- Mo2VSi2 in P4/mbm, +1.2% biaxial strain in the (001) plane: PET-MAD-S 1.6 (machine-learned potential) strain energy Es 3.747 meV per atom, average in-plane stress (tensile positive) 3.456 GPa
- WC-type molybdenum monocarbide, +2% uniaxial strain along [1-100], other dimensions held: MACE-MPA-0 (machine-learned potential) strain energy Es 6.687 meV per atom, tension-positive uniaxial stress 10.33 GPa
- Ag₃CuO₁₂V₄ in Immm, no. 71, -3% biaxial strain in the (001) plane: GGA-PBEsol strain energy Es 25.35 meV per atom, average in-plane stress (tensile positive) -13.33 GPa
- HgZn3STe3 in R3m, +0.75% biaxial strain in the (0001) plane: r²SCAN strain energy Es 0.837 meV per atom, average in-plane stress (tensile positive) 0.693 GPa
- Ba₃Bi₂O₇ in I4/mmm, no. 139, +1% biaxial strain in the (001) plane: MACE-MPA-0 (machine-learned potential) strain energy Es 2.017 meV per atom, average in-plane stress (tensile positive) 1.731 GPa
- AuCu₆Pd₂Pt₃ in I4mm, no. 107, +3% biaxial strain in the (100) plane, other dimensions held: EAM (force field) strain energy Es 23.11 meV per atom, average in-plane stress (tensile positive) 8.807 GPa
- alpha-yttrium pyrosilicate in P1̄, no. 2, +1% uniaxial strain along [001]: PET-OMAD-S (machine-learned potential) strain energy Es 0.505 meV per atom, tension-positive uniaxial stress 1.371 GPa
- CGaTa₂ MAX phase, +2% biaxial strain in the (0001) plane, other dimensions held: PET-MAD-S 1.6 (machine-learned potential) strain energy Es 12.24 meV per atom, average in-plane stress (tensile positive) 6.626 GPa